Simulation summary

Task: estimate the PBEsol result for Ti$_{2}$SiGe in C2/m ((100) biaxial strain, ε = -1%).
Answer: average volume per atom 14.8 Å³/atom

Task: estimate the PBEsol result for Fe$_{7}$Ni in Pmmm ((001) biaxial strain, ε = -0.75%).
Answer: average volume per atom 10.9 Å³/atom